AgRhTeO6 in P-31c was studied in r²SCAN, where its ⟨q_Bader⟩(Ag) equals 1.06 e, its ⟨q_Bader⟩(Rh) equals 1.70 e, its ⟨q_Bader⟩(Te) equals 3.30 e and its ⟨q_Bader⟩(O) equals -1.01 e.

Within r²SCAN, ScTiIn2 in P4/mmm is found to have a ⟨q_Bader⟩(Sc) of 1.32 e, a ⟨q_Bader⟩(Ti) of 0.78 e and a ⟨q_Bader⟩(In) of -1.05 e.

InSbO4 in P2_1/c was studied in r²SCAN, where its ⟨q_Bader⟩(In) equals 2.05 e, its ⟨q_Bader⟩(Sb) equals 3.10 e and its ⟨q_Bader⟩(O) equals -1.29 e.

Within r²SCAN, Pd2Au3In2 in C2/m is found to have a ⟨q_Bader⟩(Pd) of -0.26 e, a ⟨q_Bader⟩(Au) of -0.38 e and a ⟨q_Bader⟩(In) of 0.83 e.

GeAs2 in Pbam was studied in r2SCAN+rVV10, where its ⟨q_Bader⟩(Ge) equals 0.41 e and its ⟨q_Bader⟩(As) equals -0.20 e.

K2AmCl6 in P2_1/c was studied in r2SCAN+rVV10, where its ⟨q_Bader⟩(K) equals 0.87 e, its ⟨q_Bader⟩(Am) equals 2.13 e and its ⟨q_Bader⟩(Cl) equals -0.64 e.

Within r²SCAN, In2Cr2TiS6 in C2/m is found to have a ⟨q_Bader⟩(In) of 0.76 e, a ⟨q_Bader⟩(Cr) of 1.40 e, a ⟨q_Bader⟩(Ti) of 1.87 e and a ⟨q_Bader⟩(S) of -1.03 e.

CaY2Pt9 in R-3m was studied in r²SCAN, where its ⟨q_Bader⟩(Ca) equals 1.48 e, its ⟨q_Bader⟩(Y) equals 1.84 e and its ⟨q_Bader⟩(Pt) equals -0.57 e.

Within r²SCAN, YNi4In in F-43m is found to have a ⟨q_Bader⟩(Y) of 1.59 e, a ⟨q_Bader⟩(Ni) of -0.45 e and a ⟨q_Bader⟩(In) of 0.23 e.

Within r2SCAN+rVV10, Ba3Sb in Pnma is found to have a ⟨q_Bader⟩(Ba) of 0.66 e and a ⟨q_Bader⟩(Sb) of -1.98 e.

Within r²SCAN, SrAg3Ga3 in R-3m is found to have a ⟨q_Bader⟩(Sr) of 1.40 e, a ⟨q_Bader⟩(Ag) of -0.36 e and a ⟨q_Bader⟩(Ga) of -0.11 e.

Ac4NiGa3O12 in I4/mmm was studied in r2SCAN+U, where its ⟨q_Bader⟩(Ni) equals 1.46 e, its ⟨q_Bader⟩(Ga) equals 2.00 e, its ⟨q_Bader⟩(Ac) equals 2.29 e and its ⟨q_Bader⟩(O) equals -1.38 e.

tetragonal tungsten bronze K2YNb5O15 was studied in r²SCAN, where its ⟨q_Bader⟩(K) equals 0.88 e, its ⟨q_Bader⟩(Y) equals 2.31 e, its ⟨q_Bader⟩(Nb) equals 2.93 e and its ⟨q_Bader⟩(O) equals -1.25 e.

Within r²SCAN, Pt3Ga in P4/mbm is found to have a ⟨q_Bader⟩(Pt) of -0.33 e and a ⟨q_Bader⟩(Ga) of 1.00 e.

Within r²SCAN, Hf2AuC in P6_3/mmc is found to have a ⟨q_Bader⟩(Hf) of 1.80 e, a ⟨q_Bader⟩(Au) of -1.38 e and a ⟨q_Bader⟩(C) of -2.23 e.

Ba2Zn2In in Cmmm was studied in r²SCAN, where its ⟨q_Bader⟩(Ba) equals 1.15 e, its ⟨q_Bader⟩(Zn) equals -0.60 e and its ⟨q_Bader⟩(In) equals -1.09 e.

Within r2SCAN+rVV10, C30H28N2S16 in P-1 is found to have a ⟨q_Bader⟩(C) of -0.08 e, a ⟨q_Bader⟩(H) of 0.07 e, a ⟨q_Bader⟩(N) of -1.29 e and a ⟨q_Bader⟩(S) of 0.20 e.

SrAu2Al in Pnma was studied in r²SCAN, where its ⟨q_Bader⟩(Sr) equals 1.42 e, its ⟨q_Bader⟩(Au) equals -1.47 e and its ⟨q_Bader⟩(Al) equals 1.52 e.

RbKBe2Cl6 in C2/c was studied in r2SCAN+rVV10, where its ⟨q_Bader⟩(Rb) equals 0.88 e, its ⟨q_Bader⟩(K) equals 0.88 e, its ⟨q_Bader⟩(Be) equals 1.72 e and its ⟨q_Bader⟩(Cl) equals -0.87 e.

Fe2Se in Cmcm was studied in r2SCAN+rVV10, where its ⟨q_Bader⟩(Fe) equals 0.29 e and its ⟨q_Bader⟩(Se) equals -0.58 e.

Within r²SCAN, Ca3Pt7B2 in R-3m is found to have a ⟨q_Bader⟩(Ca) of 1.43 e, a ⟨q_Bader⟩(Pt) of -0.71 e and a ⟨q_Bader⟩(B) of 0.35 e.

Within r²SCAN, Zn2(BO3)(OH) in P2_1 is found to have a ⟨q_Bader⟩(Zn) of 1.36 e, a ⟨q_Bader⟩(H) of 0.61 e, a ⟨q_Bader⟩(B) of 2.42 e and a ⟨q_Bader⟩(O) of -1.44 e.

Hf2Au6Ga in C2/m was studied in r²SCAN, where its ⟨q_Bader⟩(Hf) equals 1.90 e, its ⟨q_Bader⟩(Au) equals -0.74 e and its ⟨q_Bader⟩(Ga) equals 0.63 e.

Within r²SCAN, Sc2Rh4GaGe in P4/mmm is found to have a ⟨q_Bader⟩(Sc) of 1.56 e, a ⟨q_Bader⟩(Rh) of -0.87 e, a ⟨q_Bader⟩(Ga) of 0.33 e and a ⟨q_Bader⟩(Ge) of 0.05 e.